Calculated properties

We ran HSE12s on monoclinic BaSnZnSb2 (space group Cc) and found that its density of states within about 0.4 eV of the Fermi level is 0.098 states/eV per atom.
When cubic Ta3Cu (space group Pm-3n) is calculated with GGA-PBEsol, the density of states within about 0.4 eV of the Fermi level is 1.119 states/eV per atom.